Computed values

[r2SCAN] Al2Co3Si in P-3m1, #164: E_form = -0.52 eV per atom